Computed values

RPBE//rev-vdW-DF2 run on the reaction Ir(CH2CHCH2)(CO)3* + H* → Ir(CO)3* + CH3CHCH2* on Ir(211) (remark: a lower minimum lies just before the saddle; only an estimate, as no saddle converged) finished: Ea relative to separately adsorbed reactants = 0.34 eV
DFT-LDA run on La-substituted wurtzite Al0.75Sc0.25N (8.33% cation-site substitution), (0001)-oriented film at -3% biaxial strain, single Al32Sc12La4N48 special quasirandom structure (remark: not checked against measurements) finished: lattice parameter a = 3.173 angstrom, c lattice parameter = 5.187 angstrom
LAK on r2SCAN geometries run on β-Ga2O3 (C2/m) with Sc on 8.33% of the Ga sites (3.2×10²¹ cm⁻³), periodic array of neutral dopants, site beside 6 O, at the undoped r2SCAN lattice, no spin-orbit coupling (remark: not checked against measurements) finished: host-core-aligned shift of the valence band maximum (VBM) with doping = -0.044 eV, spectral weight retained by the valence band edge = 97 %, Sc contribution to the valence band maximum = 0.3 %, conduction-band shift ΔEc relative to the undoped crystal, aligned at the host cores = 0.268 eV, remaining spectral weight at the bottom of the conduction band = 93 %, Sc character at the bottom of the conduction band = 1.6 %
r2SCAN on HSE06 geometries run on corundum (aluminum oxide), Si_Al–V_O pair, charge -2, spin 1/2, about C1 symmetry, nucleus: Al with 5 O at 1.88 to 2.06 Å, 2.29 Å from the atom with the most spin finished: aluminum-27 nuclear quadrupole coupling eQV_zz/h = -18.3 MHz, spin density integrated over the atom's Voronoi cell = 0.033 electrons
r2SCAN+rVV10 run on free-standing (110) slab of tetragonal (P42/nmc) ZrO2 with 6 cation layers, 2 O replaced with 2 NH per face per 26 Å² surface unit cell, indices based on a 3.6 × 3.6 × 5.2 Å unit cell (remark: not checked against measurements; it may have no barrier to the lower form; only metastable) finished: effective CN in cation plane 1, numbered from the surface inward and averaged over both faces = 5.0, effective CN in cation plane 2, numbered from the surface inward and averaged over both faces = 6.7, effective CN in cation plane 3, numbered from the surface inward and averaged over both faces = 6.5
rev-vdW-DF2 run on atomic chlorine on Ni-terminated delta-Ni2Si(100) (axes b < a < c), 1.05 nm² surface supercell (remark: the surface itself rearranges; at best metastable in rev-vdW-DF2) finished: Φ at 11.5 adsorbates per nm² = 6.03 eV, average Bader charge per adsorbate at a coverage of 11.5 nm⁻² = -0.54 e, Φ at 12.4 adsorbates per nm² = 6.50 eV, average Bader charge per adsorbate at a coverage of 12.4 nm⁻² = -0.48 e
RPBE//rev-vdW-DF2 run on SiH3I adsorbed on Si-terminated ZrSi2(021) (axes c < a < b) (remark: the same calculation in rev-vdW-DF2 missed its lab check) finished: surface binding energy of the adsorbate, Eb (negative if bound) = 0.09 eV, formation energy relative to SiH4(g), HI(g) and H2(g) = -0.53 eV
r2SCAN+rVV10 run on nonpolar o-phase (Pbcn) HfO2 (001) film with 5 layers of metal ions and vacuum on both sides, orientation given in the axes of a 4.9 × 5.7 × 5.2 Å cell, both faces clean (remark: not checked against measurements) finished: magnitude of the in-plane cation off-centering relative to the anions at the slab center = 0.029 angstrom, magnitude of the cation off-centring relative to the anions, perpendicular to the surface, at the centre of the film = 0.000 angstrom